Within r2SCAN+rVV10, a C atom (in C4H10Al; bonded to 3 H and C; one of 2 alike) of reacted AlEt3 (split into C4H10Al (on O) and C2H5 (on Si)) on amorphous SiO2 with 4.1 OH per nm² (coverage 0.69 per nm²) (remark: one small patch, and a learned potential made the glass; the surface is metastable, as it has a lower form; other products may be lower) is found to have a C-H bond distance of 1.09 Å, a d(C–C) of 1.53 Å and a z − z(top heavy atom of the adsorbate-free surface) of 0.3 Å.
Within r2SCAN+rVV10, a C atom (bonded to 3 H and C) of intact adsorbed EtSH on bare Si(100), with buckled dimers (p(2×2)) (coverage 0.85 per nm²) (remark: at best metastable, as a reacted form is lower) is found to have a C-H bond distance of 1.09 Å, a d(C–C) of 1.51 Å and a z − z(top heavy atom of the adsorbate-free surface) of 2.8 Å.